First-principles data

When LaPt2Cd2 (space group I4/mmm) is calculated with rev-vdW-DF2, the density of states within about 0.2 eV of the Fermi level is 0.486 states/eV per atom.

When Sc3Sb2Se (space group Immm) is calculated with r2SCAN-L, the density of states within about 0.2 eV of the Fermi level is 0.400 states/eV per atom.

When Ni2AuAg (space group Fm-3m) is calculated with rSCAN, the density of states within about 0.2 eV of the Fermi level is 1.062 states/eV per atom, the mean Fermi velocity is 2.409 10⁵ m/s, the spin polarisation near the Fermi level is -70.62 % and the largest spin moment on one atom is 0.354 μB.

When ScAlSi (space group I41md) is calculated with r2SCAN, the density of states within about 0.2 eV of the Fermi level is 0.176 states/eV per atom, the Drude plasma energy (mean over directions) is 1.910 eV, the Drude plasma energy (in the basal plane) is 1.913 eV, the Drude plasma energy (along c) is 1.903 eV, the resistivity times mean free path, ρλ (mean over directions) is 64.63 10⁻¹⁶ Ω m² and the resistivity times mean free path, ρλ (in the basal plane) is 66.61 10⁻¹⁶ Ω m².

We ran WC on W3Fe5 (space group P4/mmm) (at 4.5 GPa) and found that its density of states within about 0.2 eV of the Fermi level is 0.791 states/eV per atom, its spin polarisation near the Fermi level is 5.85 % and its largest spin moment on one atom is 1.986 μB.

When Nb2Fe (space group P-3m1) (using the Nb2Ru cell parameters) is calculated with PBEsol, the density of states within about 0.2 eV of the Fermi level is 0.999 states/eV per atom, the spin polarisation near the Fermi level is 23.32 % and the largest spin moment on one atom is 1.135 μB.

When BaAsF (space group Cmcm) (-2% isotropic strain within the (001) plane) is calculated with PBEsol (remark: doubtful), the density of states within about 0.2 eV of the Fermi level is 0.156 states/eV per atom.

When La2YSnN (space group P4/mmm) is calculated with AM05, the density of states within about 0.2 eV of the Fermi level is 0.682 states/eV per atom.

We ran HISS on TiMoReS6 (space group Cm) (at 3 GPa) and found that its density of states within about 0.2 eV of the Fermi level is 0.103 states/eV per atom.

We ran PBEsol on NbCu (space group P4/mmm) and found that its density of states within about 0.2 eV of the Fermi level is 0.809 states/eV per atom, its mean Fermi velocity is 5.550 10⁵ m/s, its shear modulus (Hill average) is 60.38 GPa, its Young's modulus (Hill average) is 163.3 GPa, its elastic constant C11 is 260.8 GPa and its elastic constant C12 is 142.6 GPa.

When YAlGa (space group P-6m2) (using the YAlSi cell parameters) is calculated with GAM (remark: doubtful: it relaxed to a cell whose proportions differ from the given one's by over 8%), the density of states within about 0.2 eV of the Fermi level is 0.339 states/eV per atom, the mean Fermi velocity is 7.225 10⁵ m/s, the Drude plasma energy (mean over directions) is 5.087 eV, the Drude plasma energy (in the basal plane) is 4.628 eV, the Drude plasma energy (along c) is 5.900 eV and the resistivity times mean free path, ρλ (mean over directions) is 14.06 10⁻¹⁶ Ω m².

When FePd3Al4 (space group P4/mmm) is calculated with r2SCAN, the density of states within about 0.2 eV of the Fermi level is 0.319 states/eV per atom.

We ran PBEsol on ordered ScGa0.5Al1.5 (space group Pmm2) and found that its density of states within about 0.2 eV of the Fermi level is 0.374 states/eV per atom, its shear modulus (Hill average) is 69.47 GPa, its Young's modulus (Hill average) is 165.7 GPa, its Drude plasma energy (mean over directions) is 4.440 eV, its resistivity times mean free path, ρλ (mean over directions) is 15.99 10⁻¹⁶ Ω m² and its Poisson's ratio (Hill average) is 0.192.

When Ba2Cu3Al (space group Cm) is calculated with PBEsol+D3(BJ), the density of states within about 0.2 eV of the Fermi level is 0.678 states/eV per atom.

When Co2PtAl3 (space group P4/mmm) is calculated with vdW-DF3-opt2, the density of states within about 0.2 eV of the Fermi level is 0.338 states/eV per atom.

When Ti3Se2S4 (space group C2/m) (at 4 GPa) is calculated with HSE06+D3(BJ), the density of states within about 0.2 eV of the Fermi level is 0.089 states/eV per atom.